Relaxed structures from a DFT study of these cases:
- solid Ba(thd)2(thf)4; molecular crystal
- gaseous Ba(thd)2(thf)4

They can include metastable forms, forms that only their symmetry keeps from distorting, and reference structures, such as a clean host or a free molecule. Many lattices were held, and may come from another functional.

The crystal (BaC38H70O8), relaxed in rev-vdW-DF2 with the lattice free:
{"group": "C2/c", "cell": {"a": 25.19, "b": 9.512, "c": 19.691, "beta": 119.51}, "sites": [["Ba", "4e", 0, 0.4957, 0.25], ["C", "8f", 0.0152, 0.1683, 0.4519], ["C", "8f", 0.0235, 0.2659, 0.1174], ["C", "8f", 0.0475, 0.0719, 0.4209], ["C", "8f", 0.0555, 0.171, 0.3659], ["C", "8f", 0.0662, 0.2732, 0.6642], ["C", "8f", 0.0896, 0.1806, 0.7841], ["C", "8f", 0.1096, 0.1487, 0.6776], ["C", "8f", 0.1141, 0.0718, 0.7496], ["C", "8f", 0.1186, 0.498, 0.0652], ["C", "8f", 0.1282, 0.2546, 0.0228], ["C", "8f", 0.1322, 0.4615, 0.9491], ["C", "8f", 0.1512, 0.4071, 0.0322], ["C", "8f", 0.1687, 0.4533, 0.3573], ["C", "8f", 0.1777, 0.494, 0.4314], ["C", "8f", 0.2067, 0.2747, 0.2983], ["C", "8f", 0.2177, 0.1232, 0.573], ["C", "8f", 0.2199, 0.4101, 0.0895], ["C", "8f", 0.2245, 0.4076, 0.3492], ["C", "8f", 0.2374, 0.4719, 0.807], ["H", "8f", 0.0127, 0.1107, 0.0286], ["H", "8f", 0.0184, 0.0177, 0.8878], ["H", "8f", 0.0185, 0.3774, 0.0995], ["H", "8f", 0.027, 0.2806, 0.6048], ["H", "8f", 0.0493, 0.23, 0.5017], ["H", "8f", 0.0612, 0.1198, 0.3198], ["H", "8f", 0.0685, 0.1377, 0.8171], ["H", "8f", 0.069, 0.499, 0.0248], ["H", "8f", 0.0724, 0.2386, 0.1482], ["H", "8f", 0.0787, 0.2502, 0.9823], ["H", "8f", 0.085, 0.0227, 0.2316], ["H", "8f", 0.091, 0.0306, 0.4675], ["H", "8f", 0.0912, 0.374, 0.6797], ["H", "8f", 0.0923, 0.0786, 0.6265], ["H", "8f", 0.0938, 0.2452, 0.3983], ["H", "8f", 0.125, 0.2582, 0.8208], ["H", "8f", 0.1272, 0.4565, 0.122], ["H", "8f", 0.1355, 0.3927, 0.574], ["H", "8f", 0.138, 0.2103, 0.0797], ["H", "8f", 0.151, 0.1879, 0.9989], ["H", "8f", 0.1545, 0.1876, 0.6893], ["H", "8f", 0.161, 0.0393, 0.7912], ["H", "8f", 0.1665, 0.2948, 0.2409], ["H", "8f", 0.181, 0.1587, 0.5842], ["H", "8f", 0.1951, 0.1884, 0.3262], ["H", "8f", 0.1968, 0.4502, 0.7503], ["H", "8f", 0.2009, 0.0291, 0.5357], ["H", "8f", 0.2243, 0.4926, 0.4794], ["H", "8f", 0.2246, 0.0003, 0.2034], ["H", "8f", 0.2252, 0.2069, 0.5398], ["H", "8f", 0.2288, 0.3725, 0.1472], ["H", "8f", 0.2383, 0.4824, 0.5973], ["H", "8f", 0.2447, 0.2394, 0.2898], ["H", "8f", 0.2454, 0.3417, 0.0703], ["H", "8f", 0.25, 0.1252, 0.1579], ["O", "8f", 0.0017, 0.2474, 0.1727], ["O", "8f", 0.0417, 0.2502, 0.7161], ["O", "8f", 0.0752, 0.4609, 0.9014], ["O", "8f", 0.1178, 0.4555, 0.2941]]}

A free molecule (1 Ba, 38 C, 70 H and 8 O atoms), relaxed in rev-vdW-DF2:
117
pbc="F F F"
H 2.127 -3.776 2.908
H -2.129 3.772 -2.913
H -1.866 -4.086 1.044
H -1.946 -5.622 1.963
H -0.547 -5.281 0.908
H 1.014 -5.686 2.876
H -0.397 -6 3.913
H 0.8 -4.777 4.398
H -2.194 -2.789 3.237
H -1.111 -3.103 4.624
H -2.279 -4.349 4.111
H 4.656 -3.213 0.236
H 5.953 -2.19 0.908
H 4.583 -1.438 0.033
H 4.274 -4.251 2.535
H 3.991 -3.201 3.952
H 5.584 -3.224 3.162
H 5.525 -0.717 2.91
H 4.146 0.062 2.071
H 3.916 -0.673 3.681
H 0.28 0.465 -4.579
H 0.085 1.374 -6.112
H -1.345 0.961 -5.126
H -2.008 3.417 -5.092
H -0.564 3.807 -6.054
H -0.853 4.654 -4.518
H 1.954 2.24 -3.773
H 1.489 3.966 -3.781
H 1.734 3.107 -5.325
H -5.041 2.334 -1.094
H -5.42 3.406 0.28
H -4.338 1.999 0.515
H -4.235 4.341 -2.447
H -3.008 5.445 -1.761
H -4.641 5.377 -1.06
H -2.554 3.574 1.48
H -3.669 4.954 1.227
H -2.022 4.996 0.54
H -3.381 -0.464 0.345
H -3.462 -2.254 0.211
H -2.478 0.216 -2.521
H -1.733 -1.297 -3.145
H 2.725 -1.035 -1.809
H 2.007 -1.068 -3.456
H 1.118 -3.322 -0.512
H -0.361 -3.483 -1.523
H 0.989 -0.372 3.379
H 1.593 1.317 3.251
H -2.072 -0.121 2.728
H -2.263 1.621 3.12
H 0.384 3.505 -0.32
H 0.526 3.52 1.473
H 2.74 1.645 -1.239
H 3.764 1.806 0.227
H -5.41 -1.851 -1.155
H -4.982 -0.133 -1.325
H -3.885 -2.491 -2.953
H -4.428 -0.898 -3.554
H 3.226 -3.135 -3.714
H 3.508 -3.232 -1.96
H 1.852 -4.982 -2.188
H 0.995 -4.106 -3.489
H 0.135 2.029 5.113
H 0.686 0.431 5.695
H -2.015 0.883 5.406
H -1.319 -0.668 4.879
H 2.757 4.572 1.333
H 1.883 5.435 0.033
H 4.171 4.038 -0.6
H 2.756 3.948 -1.675
O -0.408 -2.075 1.621
O 2.238 -1.147 0.894
O 0.134 1.449 -2.231
O -1.95 1.806 -0.251
C 1.686 -2.988 2.308
C -1.684 2.992 -2.304
C 0.273 -2.982 2.195
C 2.576 -2.063 1.709
C -0.567 2.312 -2.849
C -2.276 2.748 -1.04
O -2.2 -1.346 -1.143
O 0.801 -1.848 -1.976
O -0.344 1.058 2.608
O 1.755 2.162 0.536
C -1.274 -4.826 1.602
C 0.271 -5.208 3.534
C -1.6 -3.561 3.748
C 4.867 -2.246 0.723
C 4.498 -3.267 2.977
C 4.441 -0.777 2.717
C -0.286 1.265 -5.079
C -0.94 3.68 -5.026
C 1.354 3 -4.296
C -4.626 2.798 -0.184
C -3.84 4.768 -1.511
C -2.881 4.34 0.762
C -3.424 -1.314 -0.36
C -2.51 -0.89 -2.483
C 2.132 -1.637 -2.521
C 0.708 -3.225 -1.535
C 0.726 0.695 3.516
C -1.613 0.741 3.244
C 1.089 3.45 0.531
C 2.921 2.244 -0.329
C -4.583 -1.157 -1.364
C -3.918 -1.413 -2.727
C 2.747 -3.034 -2.73
C 1.552 -3.987 -2.546
C 0.137 0.948 4.895
C -1.296 0.42 4.715
C 2.226 4.448 0.374
C 3.116 3.735 -0.658
C -0.554 -4.154 2.788
C 4.091 -2.12 2.045
C -0.13 2.593 -4.312
C -3.409 3.676 -0.526
Ba 0.003 0.007 0.007

A free molecule (1 Ba, 38 C, 70 H and 8 O atoms), relaxed in rev-vdW-DF2:
117
pbc="F F F"
H -3.764 2.277 -2.821
H 3.389 -2.41 3.204
H -4.202 -0.53 0.544
H -5.955 -0.37 0.192
H -4.949 1.086 0.411
H -5.718 1.959 -1.845
H -6.708 0.498 -2.062
H -5.53 0.959 -3.314
H -4.564 -1.398 -3.133
H -5.725 -1.803 -1.843
H -3.969 -2 -1.559
H -1.124 5.203 -1.928
H -0.352 5.474 -3.51
H 0.332 4.274 -2.373
H -3.396 4.624 -3.026
H -3.409 3.553 -4.455
H -2.57 5.115 -4.525
H -0.549 3.811 -5.362
H 0.22 2.587 -4.312
H -1.346 2.236 -5.096
H 4.202 1.83 4.557
H 3.175 1.969 3.097
H 4.638 0.947 3.069
H 1.141 1.253 4.485
H 2.195 1.13 5.927
H 1.196 -0.261 5.431
H 4.72 -1.202 4.427
H 3.291 -1.736 5.358
H 4.223 -0.315 5.884
H 0.956 -5.033 1.834
H 1.889 -5.962 0.632
H 0.915 -4.554 0.117
H 3.072 -4.655 3.224
H 4.554 -4.046 2.433
H 3.921 -5.653 2.019
H 3.043 -3.596 -0.988
H 3.981 -5.001 -0.407
H 4.512 -3.344 -0.008
H -2.51 -0.043 3.475
H -0.716 -0.026 3.425
H -2.671 -2.925 1.811
H -1.062 -2.882 1.003
H 1.003 2.695 1.997
H -0.189 3.463 3.101
H -2.533 2.261 0.358
H -2.924 2.68 2.059
H -0.701 0.243 -3.363
H 0.424 -0.523 -4.538
H 0.889 -2.939 -1.594
H 1.231 -2.968 -3.367
H 1.717 2.081 -2.417
H 3.325 2.752 -1.969
H 3.47 -0.074 0.494
H 4.534 1.226 -0.158
H -0.955 -1.777 5.071
H -2.58 -2.211 4.484
H 0.109 -2.864 3.138
H -1.228 -4.002 3.499
H 0.132 5.24 1.397
H 0.169 4.015 0.091
H -2.181 4.592 0.009
H -2.24 4.911 1.758
H -1.135 -2.212 -4.975
H -2.287 -1.471 -3.837
H -1.047 -3.935 -3.292
H -1.528 -2.786 -2.008
H 4.29 1.127 -3.37
H 2.778 0.192 -3.481
H 4.993 -0.539 -1.787
H 3.326 -1.161 -1.662
O -2.312 -0.171 -1.129
O -0.634 2.092 -1.745
O 1.537 0.166 2.25
O 1.467 -2.13 0.516
C -2.931 1.801 -2.313
C 2.703 -1.892 2.543
C -3.198 0.575 -1.653
C -1.67 2.443 -2.397
C 2.338 -0.571 2.905
C 2.262 -2.595 1.398
O -1.627 -1.112 1.915
O -0.946 2.122 1.678
O 0.579 -1.151 -2.551
O 2.515 1.33 -0.68
C -4.958 0.061 0.005
C -5.705 0.926 -2.226
C -4.73 -1.372 -2.043
C -0.601 4.705 -2.761
C -2.794 4.256 -3.873
C -0.744 3.024 -4.615
C 3.793 1.281 3.693
C 1.8 0.582 5.056
C 3.846 -0.854 5
C 1.559 -4.949 0.915
C 3.628 -4.621 2.273
C 3.629 -3.99 -0.146
C -1.609 -0.655 3.3
C -1.628 -2.559 1.891
C 0.002 3.145 2.055
C -2.172 2.782 1.257
C -0.236 -0.702 -3.668
C 0.545 -2.595 -2.578
C 2.713 1.831 -2.024
C 3.692 0.542 -0.388
C -1.566 -1.919 4.167
C -0.986 -2.969 3.209
C -0.27 4.271 1.068
C -1.807 4.256 0.986
C -1.255 -1.827 -3.95
C -0.908 -2.913 -2.91
C 3.453 0.714 -2.788
C 3.938 -0.248 -1.673
C -4.658 0.068 -1.509
C -1.482 3.618 -3.397
C 2.955 0.079 4.172
C 2.779 -4.036 1.139
Ba 0.062 0.104 -0.001
